Computed values

We ran rev-vdW-DF2 on a single Pb adatom on Si(111), with one F on each top Si atom (remark: the same calculation in r2SCAN+rVV10 missed its lab check on barriers; the adatom is metastable, as it's lower once it enters or rearranges the surface; it may sink or react before it hops; an idealized termination) and found that its minimum activation energy for surface diffusion by hopping is 0.100 eV.
We ran RPBE on a single Ru adatom on the Ta_0.75Ge_0.25 top layer of Ta(110) (remark: not checked against measurements; a lower route may have been missed; probably depends on the cell's size; the clean slab's structure differs between functionals; the added element's arrangement is assumed) and found that its minimum activation energy for surface diffusion by hopping is 1.030 eV.